Computed values

free-standing pristine monolayer 1H-MoTe2 | r²SCAN+rVV10 | in-plane lattice constant 3.545 Å